Simulation summary

At the r²SCAN level, the Ca-Ag-Al compound Ca<sub>3</sub>Ag<sub>2</sub>Al<sub>7</sub> (R-3m) shows a shear modulus of elasticity of 46 GPa and a Young's modulus of elasticity of 114 GPa.